Simulation summary

- Mo4Rh5Zn [P4/mmm]: r²SCAN (remark: metallic, and in good metals electrons carry most of the heat) B/G 1.91, compressional wave velocity 6.33 km/s, transverse sound velocity 3.51 km/s, mean sound speed 3.91 km/s, characteristic Debye temperature Θ 480 K, minimum lattice contribution to the thermal conductivity 1.3 W/(m·K)
- Pr$_{3}$ReO$_{8}$ [P2$_{1}$/c, monoclinic]: r²SCAN splitting of the top two valence bands 0.00 eV
- BaMnSe$_{2}$ [P2$_{1}$/c, monoclinic]: r2SCAN+rVV10 C$_{46}$ -1.5 GPa
- NaCa2SbCl8 [P2/m]: r2SCAN+rVV10 magnitude of e²qQ/h at the Ca site 0.882 MHz, highest NQR transition frequency for Ca 0.187 MHz, principal component of the electric field gradient at the antimony site 6.40 ×10²¹ V/m², EFG asymmetry parameter η at the Sb site 0.05, magnitude of e²qQ/h at the Sb site 84.0 MHz, highest NQR transition frequency for Sb 25.2 MHz
- Sr$_{6}$Sb$_{2}$O$_{11}$ [P1, triclinic]: r²SCAN average Bader volume of Sr 17.0 Å³, average Bader volume of Sb 10.1 Å³, average Bader volume of O 15.7 Å³
- Zr$_{6}$SiTe$_{2}$ [P-62m, hexagonal]: r²SCAN 4d-projected local density of states at the Fermi level per eV per zirconium atom 0.97, 3p-projected local density of states at the Fermi level per eV per silicon atom 0.14, 5s-projected local density of states at the Fermi level per eV per tellurium atom 0.011, 5p-projected local density of states at the Fermi level per eV per tellurium atom 0.075
- Y$_{2}$Ru$_{3}$Ga$_{5}$ [Ibam, orthorhombic]: r²SCAN Drude plasma energy ħΩ_p 2.19 eV, v$_{F}$,rms 2.37 ×10⁵ m/s, resistivity–mean free path product (ρλ) 26.1 ×10⁻¹⁶ Ω m², lowest plasma frequency ω$_{p}$ 1.83 eV, maximum plasma frequency 2.36 eV, ρλ product along the best axis 22.0 ×10⁻¹⁶ Ω m²
- RbKRuF$_{6}$ [P312, trigonal]: HSE calculated band gap E$_{g}$ 2.52 eV
- Ga(SeH)Se [Pna21]: r²SCAN electron DOS mass m$_{de}$ 0.40 m0, effective conduction band density of states (300 K) 6.4e+18 cm⁻³, energy separation between the two lowest conduction bands 0.00 eV, valence-band hole effective mass 0.95 m0, hole DOS mass m$_{dh}$ 1.3 m0, N$_{V}$ (300 K) 3.8e+19 cm⁻³
- Y$_{5}$ScAg$_{6}$ [Cmmm, orthorhombic]: r²SCAN maximum ρλ over the transport axes 14.9 ×10⁻¹⁶ Ω m²
- V(SO$_{4}$)F [P-1, triclinic]: r2SCAN+U C$_{45}$ 16.1 GPa, C$_{46}$ 9.8 GPa, C$_{56}$ 5.8 GPa
- PbGdAgSe3 [P21/m]: r2SCAN+rVV10 calculated band gap E$_{g}$ 1.63 eV